First-principles data

[r2SCAN+rVV10] CrKSeTe (11-20) (R3m, no. 160), 7.9 Å film: electron affinity χ = 3.67 eV
[PBEsol] Cd2PbSeTe2 (010) (Cm, no. 8), 9.0 Å film: electron affinity χ = 3.59 eV
[LDA+U] α-AgO3V (001) (C2/c, no. 15), 7.9 Å film: electron affinity χ = 5.12 eV
[HISS] ordered In0.25Al0.75P (010) (Cm, no. 8), 7.9 Å film: electron affinity χ = 3.54 eV